rhombohedral NbTaCSi (R3m) by PBE => V/N 14.2 Å³/atom
AlBNAs (P-6m2) by r²SCAN+D3(BJ) => V/N 16.8 Å³/atom
ZrHf$_2$Se$_6$, sheet, -1.5% biaxial strain in its plane by SevenNet-l3i5 (machine-learned potential) => energy relative to the unstrained structure 4.366 meV atom⁻¹, mean in-plane stress (σ$_{xx}$ + σ$_{yy}$)/2 (negative in compression) -1.167 N/m
trigonal GaScYN$_3$ (P3m1) by PBEsol => elastic stiffness constant C$_{33}$ 378.1 GPa, elastic stiffness constant C$_{44}$ 79.24 GPa, ν (Hill average) 0.319, longitudinal wave speed c$_L$ in a polycrystal 7.175 km/s, polycrystalline transverse sound velocity 3.697 km/s, elastic Debye temperature θ$_D$ 544.5 K
monoclinic Ge$_4$Se$_3$Te (Pm), -3% biaxial strain in the (001) plane by r²SCAN+rVV10 => energy relative to the unstrained structure 14.70 meV atom⁻¹, half-trace of the in-plane stress tensor (compression negative) -3.289 GPa
monoclinic ZnCd$_5$SSe$_5$ (Cm), +2.4% uniaxial strain along [010] by r2SCAN => calculated minimum direct band gap 1.107 eV
rhombohedral PbGeSSe (R3m) by vdW-DF-cx => formation energy -0.54 eV per atom
rhombohedral Co$_9$MoTa$_2$ (R3m), +0.8% biaxial strain in the (0001) plane by PBEsol => length of lattice vector a 5.107 Å, lattice parameter c 18.31 Å, ρ 11.90 g/cm³, average distance from each atom to its closest neighbor 2.457 Å, shortest Co–neighbor distance in the first coordination shell 2.399 Å, longest center-to-vertex distance in the Co coordination polyhedron 2.708 Å